First-principles data

ordered ScTe0.5Se0.5 in P-6m2, (11-20)-oriented surface, 3.9 Å film by PBEsol → density of states within about 0.2 eV of the Fermi level 0.850 states/eV per atom
Sc6SiSe5, (010)-cut slab, about 12 Å thick ({110} on the underlying cubic axes), with Y for the outermost Sc by HSE06 → density of states within about 0.2 eV of the Fermi level 0.433 states/eV per atom
YCrO4 in I41/amd, (110) surface, 7.5 Å film by BLYP → density of states within about 0.2 eV of the Fermi level 0.503 states/eV per atom, spin polarisation near the Fermi level 99.10 %, largest spin moment on one atom 1.598 μB
LaPd2Sn2 in C2/m, (110)-oriented surface, 13.0 Å film by r2SCAN → density of states within about 0.2 eV of the Fermi level 0.478 states/eV per atom